DFT results

CaHfIr₂Ti in I-4m2, #119, iridium-193 Mössbauer spectra
functional: r2SCAN
quadrupole splitting (Ir): -4.49 mm/s
field gradient Vzz (Ir): -29.1 ×10²¹ V/m²
field gradient's asymmetry (Ir): 0.10

Ca2AuAl3 in P63/mmc, 197Au Mössbauer spectrum
functional: r2SCAN
quadrupole splitting (Au): 0.08 mm/s
field gradient Vzz (Au): 0.71 ×10²¹ V/m²
field gradient's asymmetry (Au): 0.00